{"formula": "hydroxylated w-ZnO(0001) with a bridging OH coverage of 5.6 nm⁻²", "case": "surface Zn atom (bonded to 4 O; 1.3 Å below the adsorbate-free surface's top heavy atom; one of 3 alike) beside the adsorbed product of the step OH* + EtSH → SEt* + H2O, areal coverage of 0.92 per square nanometer", "xc": "r²SCAN on r²SCAN+rVV10 geometries", "remark": "the slab has an unscreened polarization field; the product may have lower forms", "Q_Bader of Zn (ground state) [e]": 1.28, "atoms-in-molecules (AIM) charge on Zn with the core vacancy present and its charge counted [e]": 1.84}